{"compound": "CO2 adsorbed on hydroxylated monoclinic HfO2(-111), with 2.3 terminal OH and 2.3 bridging OH per nm²", "system": "coverage 0.76 per nm², intact", "method": "r2SCAN+rVV10", "remark": "at best metastable, as a reacted form is lower in r2SCAN+rVV10", "net Bader charge on the adsorbate [e]": -0.21, "vacuum level shift on adsorption [eV]": 0.26}
{"compound": "the gas-phase dissociative ionization e⁻ + In(MeCp)Me2 → In(MeCp)Me⁺ + CH3 + 2 e⁻", "method": "PBE0-D3(BJ)//ωB97X-D3(BJ)", "remark": "not checked against measurements", "thermochemical threshold energy at 0 K [eV]": 8.16}
{"compound": "adlayer of NiCp on Si-terminated NiSi2(111)", "system": "periodic surface cell of 1.54 square nanometres", "method": "RPBE//rev-vdW-DF2", "remark": "not checked against measurements; the surface itself rearranges; at best metastable in rev-vdW-DF2", "mean formation energy per adsorbate (5.2 per nm², against Ni(s), CH4(g) and H2(g)) [eV]": 7.44}
{"compound": "amorphous InGaZnO4", "system": "O atom (bonded to 2 In and 2 Ga; 2.95 Å from the defect) at an O vacancy (charge +2; the missing O was bonded to 2 In, 1 Ga and 1 Zn; nearest metals Ga at 2.2 Å, Zn at 2.4 Å, In at 2.4 Å, In at 3.0 Å and Zn at 3.4 Å)", "method": "HSE06 on r2SCAN geometries", "remark": "such values missed their lab check; a learned potential made the glass; the sign means little, as η is near 1", "quadrupole coupling C_Q of ¹⁷O [MHz]": -3.91}
{"compound": "monoclinic (P21/c) HfO2 with Al on 12.5% of the cation sites and compensating vacancies on 3.12% of the O sites", "system": "clamped to the polar phase's (001) plane at +2% biaxial strain, in its own lowest orientation, one quasi-random Hf28Al4O62 cell", "method": "LDA", "remark": "not checked against measurements", "shortest edge of the pseudocubic cell [Å]": 4.991, "middle edge of the pseudocubic cell [Å]": 5.035, "longest edge of the pseudocubic cell [Å]": 5.286}
{"compound": "NH2/NH-terminated amorphous Si3N4 (4.3 NH2/nm², 4.3 NH/nm²)", "system": "reaction MoO2Br2 → MoO2Br2* (in which the surface's Si-N bond parts) at a full inhibitor layer of acetic acid (bound by AcOH + NH2* → C2H3O2* + NH3; 4.3 per nm²), at a gas pressure of 10 Pa, in a 1.16 nm² simulation cell", "method": "transition-state theory on r2SCAN+rVV10", "remark": "not checked against measurements; its edge-sharing tetrahedra may be unusually reactive; one patch of a glass that a learned potential made; the product can fall back, so it assumes a further step that takes 1 s; the slab has a lower form; with estimated vibrations", "log10 of the net rate per site in s⁻¹, ignoring competing reactions (250 °C)": -2.8, "log10 of the net rate per site in s⁻¹, ignoring competing reactions (400 °C)": -5.2, "log10 of the net rate per site in s⁻¹, ignoring competing reactions (550 °C)": -6.7}
{"compound": "amorphous MoO3 with 4.1 OH/nm² (model of the native oxide on Mo)", "system": "HfCl4 adsorbed, 1.46 nm² periodic slab model", "method": "transition-state theory on HSE06-D3(BJ)//r2SCAN+rVV10", "remark": "not checked against measurements; one patch of a glass that a learned potential made", "Arrhenius activation energy of molecular desorption (250 °C) [eV]": 0.97, "log10 of the rate constant of molecular desorption in s⁻¹ (150 °C)": 5.7, "log10 of the rate constant of molecular desorption in s⁻¹ (250 °C)": 7.9, "log10 of the rate constant of molecular desorption in s⁻¹ (350 °C)": 9.4, "log10 of the rate constant of molecular desorption in s⁻¹ (450 °C)": 10.4}
{"compound": "aqueous cleavage of the Si-Si bond of Si(OH)3-SiH2CH3 (a cluster model of carbon-doped silicon) by OH⁻", "system": "3 added explicit waters, c(etchant) = 1 mol/L, associative path instead of the lowest path located", "method": "r2SCAN-D4/SMD//B3LYP-D4", "remark": "this method missed its lab check", "Gibbs energy barrier at 25 °C (largest rise from the reactants or any minimum reached first) [kJ/mol]": 58.6}
{"compound": "bare 2×1-reconstructed diamond(100), dimers symmetric, following oxygen adsorption to 15.8 × 10¹⁴ cm⁻²", "system": "removal of one surface atom as CO(g), in-plane supercell area: 1.01 nm2", "method": "HSE06//r2SCAN+rVV10", "remark": "not checked against measurements; a rebuilt layer, which a real surface needn't reach; an upper bound; r2SCAN+rVV10's magnetism here may be an artefact", "removal energy (at the easiest site found, with any ligands taken from the surface) [eV]": 2.88}
{"compound": "gas-phase reaction Ag(allyl) → Ag + allyl", "method": "PBE0-D3(BJ)", "shortest Ag-C distance to the leaving ligand in the reactant [Å]": 2.126, "longest Ag-C distance to the leaving ligand in the reactant [Å]": 3.891, "total Wiberg-Mayer bond order to the leaving ligand": 0.96, "relaxed force constant of the bond that breaks [N/m]": 138, "Bader charge on the leaving ligand in the reactant [e]": -0.21, "electronic dissociation energy to unrelaxed fragments [kJ/mol]": 162}
{"compound": "CH2CH(C)O(ads) → CH2CHO(ads) + C(ads) on Mo(321)", "method": "harmonic transition-state theory on RPBE//rev-vdW-DF2", "log10 of the forward rate constant in s⁻¹ (200 °C)": 8.0, "log10 of the forward rate constant in s⁻¹ (300 °C)": 8.9, "log10 of the forward rate constant in s⁻¹ (400 °C)": 9.6, "log10 of the backward rate constant in s⁻¹ (300 °C, per site at unit coverages)": 7.6}
{"compound": "the reaction Ta(NH2)Cl4* → Ta(HCl)(NH)Cl3* on N-terminated ε-TaN(10-11)", "method": "optB88-vdW//rev-vdW-DF2", "remark": "the same calculation in rev-vdW-DF2 missed its lab check; a bond is so stretched that an adsorbate may be little more than its pieces; the barrier may be far too high, as the path may not begin at the reactant's lowest pose", "activation barrier from the adsorbed reactant [eV]": 1.66}
{"compound": "electron-impact fragmentation of BF2Cl gas into the cation BFCl⁺ and the atomic anion F⁻", "method": "ωB97M-V//ωB97X-D3(BJ)", "remark": "not checked against measurements", "thermochemical threshold energy at 0 K [eV]": 11.67}
{"compound": "pristine (0001) facet of α-phase Al2O3", "system": "surface Al atom (bonded to 3 O, and to F of the adsorbate; 0.6 Å above the adsorbate-free surface's top heavy atom) beside intact adsorbed WF6, θ = 0.73 nm⁻²", "method": "r2SCAN ΔSCF on r2SCAN+rVV10 geometries", "remark": "its lab check passed, but had no case like this; partly dissociated, with a bond stretched by over 18%; its calibration, in a metal, may not carry over; at best metastable, as a reacted form is lower; a bond of the surface opens", "core-level Al 2p3/2 binding energy (from the vacuum level of the adsorbate-free surface, calibrated to one measured line) [eV]": 79.45}
{"compound": "gaseous ZrI3", "system": "name: zirconium triiodide", "method": "PBE0-D3(BJ)//ωB97X-D3(BJ)", "remark": "not checked against measurements", "adiabatic ionization energy [eV]": 7.35}
{"compound": "reaction Ru(cymene)(chd)* + O* → Ru(cyclo[C(CH(CH2)(CH3))CHCHC(CH3)CHCH])(chd)* + OH* on Ru(10-15)", "system": "chd: 1,3-cyclohexadiene, cymene: p-cymene", "method": "harmonic transition-state theory on RPBE//rev-vdW-DF2", "remark": "close to its periodic image, so may depend on the cell's size; the barrier may be far too high, as the path may not begin at the reactant's lowest pose", "log10 of the forward rate constant in s⁻¹ (200 °C, per site at unit coverages)": -9.6, "log10 of the forward rate constant in s⁻¹ (300 °C, per site at unit coverages)": -5.7, "log10 of the forward rate constant in s⁻¹ (400 °C, per site at unit coverages)": -2.9, "log10 of the backward rate constant in s⁻¹ (300 °C, per site at unit coverages)": -0.2}